Simulation summary

- In₄GaAs₂Sb₃ [R3m]: HISS volume per atom 30.5 A^3/atom